{"formula": "cuprous nitrate (CuNO3)", "sg": "R-3c, #167", "xc": "vdW-DF2", "E_f [eV per atom]": -0.34}
{"formula": "Mg5SSe4", "sg": "Immm, #71", "xc": "LDA", "remark": "doubtful: it includes the strain energy of another functional's geometry", "E_f [eV per atom]": -1.34}
{"formula": "Hg2OS", "sg": "Cm, #8", "xc": "SOGGA", "E_f [eV per atom]": -0.18}
{"formula": "Ba2ZrSnN4", "sg": "I-4, #82", "xc": "PET-OMAD-S (machine-learned potential)", "E_f [eV per atom]": -0.82}
{"formula": "Pb2OSe", "sg": "I-42d, #122", "xc": "LDA", "remark": "doubtful: it includes the strain energy of another functional's geometry", "E_f [eV per atom]": -0.67}
{"formula": "TiSnSe4", "sg": "P-3m1, #164", "xc": "rev-vdW-DF2", "E_f [eV per atom]": -0.70}
{"formula": "MoWSe6", "sg": "C2/m", "xc": "r2SCAN+rVV10+SOC", "E_f [eV per atom]": -0.26}
{"formula": "MgCaPt2Al2", "sg": "P-3m1", "xc": "GGA-PBEsol", "E_f [eV per atom]": -0.86}
{"formula": "AuSbTe", "sg": "C2/c, #15", "xc": "vdW-DF3-opt1", "remark": "doubtful: it includes the strain energy of another functional's geometry", "E_f [eV per atom]": -0.08}
{"formula": "Hg2Zn3S2Se3", "sg": "R3m, #160", "xc": "GGA-PBEsol", "E_f [eV per atom]": -0.48}
{"formula": "Sc3TiBi2P2", "sg": "P3m1", "xc": "WC", "remark": "doubtful: it includes the strain energy of another functional's geometry", "E_f [eV per atom]": -1.05}
{"formula": "BaSrCa2Bi2O", "sg": "I4mm, #107", "xc": "BLYP", "E_f [eV per atom]": -1.65}
{"formula": "HgCd3STe3", "sg": "R3m, #160", "xc": "LDA", "E_f [eV per atom]": -0.34}
{"formula": "LiYTe2", "sg": "P-3m1, #164", "xc": "GGA-PBEsol", "E_f [eV per atom]": -1.32}
{"formula": "Ga3AlP2Sb2", "sg": "Amm2", "xc": "GGA-PBEsol", "E_f [eV per atom]": -0.21}
{"formula": "InAl2P2Sb", "sg": "P3m1", "xc": "GGA-PBEsol", "E_f [eV per atom]": -0.24}
{"formula": "SrCaPb2O6", "sg": "Pmc21, #26", "xc": "r2SCAN+rVV10", "E_f [eV per atom]": -2.00}
{"formula": "MgGa2", "sg": "P6/mmm, #191", "xc": "RPA@r2SCAN", "E_f [eV per atom]": -0.09, "observed": "MgGa2 (phase not stated): formation enthalpy -34.2 kJ/mol (referred to solid Mg and solid Ga)"}
{"formula": "Ga3In2Bi5", "sg": "I-4m2, #119", "xc": "HSE", "E_f [eV per atom]": -0.04}
{"formula": "Sr2Mg2HfScPt4", "sg": "C222, #21", "xc": "MACE-MPA-0 (machine-learned potential)", "E_f [eV per atom]": -0.88}
{"formula": "Mg2Si2P3As", "sg": "C2, #5", "xc": "r²SCAN", "E_f [eV per atom]": -0.50}
{"formula": "SrZnSn3", "sg": "I4mm", "xc": "rev-vdW-DF2", "E_f [eV per atom]": -0.28}
{"formula": "ZrTiHfS6", "sg": "Cm, #8", "xc": "MACE-MPA-0+D3(BJ) (machine-learned potential)", "E_f [eV per atom]": -1.56}
{"formula": "Sc2RhPt", "sg": "P4/mmm, #123", "xc": "RPA@r2SCAN", "E_f [eV per atom]": -1.13}
{"formula": "Cu2AuBiSe4", "sg": "I-42m", "xc": "SevenNet-0 (machine-learned potential)", "E_f [eV per atom]": -0.18}
{"formula": "Ca2In2I3Cl3", "sg": "Cm, #8", "xc": "GGA-PBEsol", "E_f [eV per atom]": -1.56}
{"formula": "Zn3Sc2Os", "sg": "P4/mmm, #123", "xc": "r2SCAN+SOC", "E_f [eV per atom]": -0.33}
{"formula": "AgCdSbO4", "sg": "I-4, #82", "xc": "r²SCAN", "E_f [eV per atom]": -0.97}
{"formula": "BaCaAuP", "sg": "F-43m, #216", "xc": "TM", "E_f [eV per atom]": -0.80}
{"formula": "Ga4AlN2As3", "sg": "R3m, #160", "xc": "r²SCAN", "E_f [eV per atom]": -0.28}
{"formula": "silver thioaluminate (AgAlS2)", "sg": "P3m1, #156", "xc": "r2SCAN+D4", "remark": "doubtful: it includes the strain energy of another functional's geometry", "E_f [eV per atom]": -0.90}
{"formula": "Sc2Te", "sg": "P4/nmm, #129", "xc": "TM", "E_f [eV per atom]": -0.78}